r²SCAN gives molybdenum sesquisulfide (Mo2S3) [P21/m] a ρ0λ of 26.6 10⁻¹⁶ Ω m², a minimum ρλ over the transport axes of 10.4 10⁻¹⁶ Ω m², a ρ0λ along the worst transport axis of 154.5 10⁻¹⁶ Ω m² and a current spin polarisation (positive for majority spin) of 5 %.
r²SCAN gives In3Pd3Mg2 [R-3m] a ρ0λ of 12.0 10⁻¹⁶ Ω m², a minimum ρλ over the transport axes of 10.7 10⁻¹⁶ Ω m², a ρ0λ along the worst transport axis of 16.2 10⁻¹⁶ Ω m² and a current spin polarisation (positive for majority spin) of 0.00 %.